Se10Ta4W in Cm, 2D slab, 1 layer thick | MS-B86bl | work function: 5.22 eV
ScHfCu in I4mm, (110) surface, 11.1 Å film | r2SCAN | work function: 3.39 eV
Co4Ga5Rh(110) surface in P4/mmm, film thickness 4.1 Å | HSE06 (remark: doubtful) | work function: 4.59 eV
In3Yb, slab model of the (111) surface, roughly 8 Å in thickness, outermost In sites occupied by Sn | LDA+SOC (remark: doubtful) | work function: 4.20 eV
Ni3GeSi in P-6m2, (11-20) surface, 5.7 Å film | r2SCAN+rVV10 | work function: 4.94 eV
Hf2ZrCoCu2Al3 in Amm2, (110) surface, 7.5 Å film | WC | work function: 3.59 eV
Ag2Pd3Sn(001) surface in P2/m, film thickness 20.8 Å | rev-vdW-DF2 | work function: 4.87 eV
AgAu2CuSn2(010) surface in Cmme, film thickness 6.6 Å | PBEsol (remark: doubtful) | work function: 4.45 eV